compound	symmetry	system	method	defect formation enthalpy ΔHf [eV]
CaFeO3	Imma	neutral O vacancy, O-rich	r2SCAN+U	1.0